Simulation summary

r²SCAN + T-matrix and Boltzmann transport gives a H interstitial defect in monoclinic Ga2O3 (+1 charge state, 1 × 10²⁰ defects per cm³, excluding scattering by free carriers, isotropic average) (remark: this method missed its lab check on dopants that give free carriers; the defect's scattering is probably a little low) a κph at T = 200 K of 28.7 W m⁻¹ K⁻¹, a κph at T = 400 K of 12.8 W m⁻¹ K⁻¹ and a κph at T = 600 K of 8.33 W m⁻¹ K⁻¹.

r²SCAN + T-matrix and Boltzmann transport predicts that a H interstitial defect in beta-SiC ([defect] = 1×10²⁰ cm⁻³, q = +1, ignoring scattering from mobile carriers) (remark: this method missed its lab check on dopants that give free carriers; the defect's scattering is probably a little low; rough, as an atom is too loosely held to be harmonic; its structure depends on the supercell's size) has a κph at T = 200 K of 266 W m⁻¹ K⁻¹, a κph at T = 400 K of 172 W m⁻¹ K⁻¹ and a κph at T = 600 K of 124 W m⁻¹ K⁻¹.

PBEsol (partly with r²SCAN force constants) + T-matrix and Boltzmann transport predicts that an O interstitial defect in zinc-blende GaP (F-43m, No. 216) ([defect] = 1×10²⁰ cm⁻³, q = -2, ignoring scattering from mobile carriers) (remark: the same calculation in r2SCAN missed its lab check on dopants that give free carriers; the defect's scattering is probably a little low) has a κph at T = 200 K of 53.2 W m⁻¹ K⁻¹, a κph at T = 400 K of 29.4 W m⁻¹ K⁻¹ and a κph at T = 600 K of 20.9 W m⁻¹ K⁻¹.

HSE06 (partly with r²SCAN force constants) + T-matrix and Boltzmann transport gives substitutional Ni on the Al site in corundum (Al2O3) (+1 charge state, 1 × 10²⁰ defects per cm³, excluding scattering by free carriers, isotropic average) (remark: the same calculation in r2SCAN missed its lab check on dopants that give free carriers; the defect's scattering is probably a little low) a κph at T = 200 K of 62.1 W m⁻¹ K⁻¹, a κph at T = 400 K of 24.1 W m⁻¹ K⁻¹ and a κph at T = 600 K of 15.6 W m⁻¹ K⁻¹.